First-principles data

Calculations on KAgCu2Br4 (I222) with DFT-HSE06 yield an electron band mass of 0.42 m0.